Calculated properties

With r2SCAN+rVV10, we obtain for CdHfN$_2$ (P3m1) a magnetic moment of 0.00 μB per atom.
Calculations on MgAl$_2$SiAs$_4$ (Cmc2$_1$) with DFT-HSE06 yield a computed band gap of 1.39 eV.
With r2SCAN+rVV10, we obtain for AgAlP$_2$Se$_6$ (P2/c) a volume of 23.6 Å³ per atom.
Calculations on α-SrSi$_2$ with DFT-r2SCAN yield a magnetic moment of 0.00 μB per atom.
Calculations on CuZn$_2$AlSe$_4$ (I$\bar{4}$2m) with DD-r2SCANH with spin-orbit coupling yield a computed band gap of 2.48 eV.
Calculations on LuUO$_4$ (Fddd) with DFT-r2SCAN yield a largest atomic moment of 0.89 μB, a magnetisation of 0.16 T and a lead of parallel spins over the best other order of 3 meV per magnetic atom.
With DFT-r2SCAN, we obtain for BaSc(BO3)(CO3) (P21/m) a magnetic moment of 0.00 μB per atom.
Calculations on LaBeH$_5$ (Imm2) with DFT-r2SCAN yield a magnetic moment of 0.00 μB per atom.